Computed values

| Formula | Symmetry | Functional | Remark | Highest zone-center phonon frequency [cm⁻¹] |
|---|---|---|---|---|
| LuGaF6 | R-3 | r2SCAN+D3(BJ)-ATM | without LO-TO splitting | 629 |
| VMoN | P4/nmm | HSE06 hybrid DFT | without LO-TO splitting | 655 |